Simulation summary

With DFT-HSE06, we obtain for CsClF₂ (space group P6₃/mmc, #194) a magnetization M of 0.00 μB per atom. Calculations on LiThCuP2 (space group P3m1) with DFT (LDA) yield a magnetization M of 0.00 μB per atom. With DFT-HSE06, we obtain for orthorhombic antiperovskite Ba₃SiO a magnetization M of 0.00 μB per atom. Calculations on MgPd6SnB (space group P4/nmm) with DFT-r2SCAN yield a magnetization M of 0.00 μB per atom. Calculations on Y₂Pt₂Ge₃As (space group Immm, #71) with DFT-r2SCAN yield a magnetization M of 0.00 μB per atom. With DFT-PBE, we obtain for B2 VRu (space group Pm-3m) a magnetization M of 0.29 μB per atom. Calculations on Ba2MgF6 (space group I4/mmm) with r2SCAN+rVV10 yield a magnetization M of 0.00 μB per atom. With DFT-r2SCAN, we obtain for BaPbLaF₇ (space group Imm2, #44) a magnetization M of 0.00 μB per atom. With DFT-r2SCAN, we obtain for TiP-type HfP (space group P63/mmc) a magnetization M of 0.00 μB per atom. Calculations on Li₄Sr₃Sb₄ (space group Immm, #71) with DFT-r2SCAN yield a magnetization M of 0.00 μB per atom. With vdW-DF3-opt2, we obtain for NbW₂MoS₈ (space group Pmm2, #25) a magnetization M of 0.00 μB per atom. Calculations on Ba2AsCl (space group I41/amd) with r2SCAN+rVV10 yield a magnetization M of 0.00 μB per atom. With DFT-r2SCAN, we obtain for Li2Al5F (space group I-4m2) a magnetization M of 0.00 μB per atom. With DFT-r2SCAN, we obtain for SrZn(CN₂)₂ (space group Cmcm, #63) a magnetization M of 0.00 μB per atom. Calculations on NaRhTe₂ (space group R3̄m, #166) with r2SCAN+rVV10 yield a magnetization M of 0.00 μB per atom. With DFT-r2SCAN, we obtain for AcOsN₂ (space group P4/mmm, #123) a magnetization M of 0.00 μB per atom. With DFT-r2SCAN, we obtain for BaGaSnH (space group P3m1) a magnetization M of 0.00 μB per atom. With r2SCAN+rVV10, we obtain for RbMg₄Bi₂Te (space group P4/mmm, #123) a magnetization M of 0.00 μB per atom. With DFT-r2SCAN, we obtain for RhPb₆ (space group P4/mmm, #123) a magnetization M of 0.00 μB per atom. With r2SCAN+rVV10, we obtain for CsCu2ICl2 (space group P21/m) a magnetization M of 0.00 μB per atom. Calculations on CsCl-type NaCl with DFT-r2SCAN yield a magnetization M of 0.00 μB per atom. With DFT-r2SCAN, we obtain for LiIrGa (space group P6₃/mmc, #194) a magnetization M of 0.00 μB per atom. With DFT-r2SCAN, we obtain for Zr₂Al (space group I4/mcm, #140) a magnetization M of 0.00 μB per atom. Calculations on Na2ZnI4 (space group P21) with DFT-PBE yield a magnetization M of 0.00 μB per atom.